Calculated properties

Crystal, System, Functional, Remark, Binding-energy shift of the O 1s photoemission peak from its position in the defect-free material [eV], O 1s initial-state CLS vs. defect-free bulk [eV], Final-state contribution to the O 1s core-level shift relative to the perfect crystal [eV]
zircon-type ZrSiO4, "Si vacancy, charge -4, atom: O with 2 Zr at 1.90 to 2.01 Å, 1.8 Å from the defect", r²SCAN ΔSCF, such values missed their lab check, -3.27, -2.62, -0.65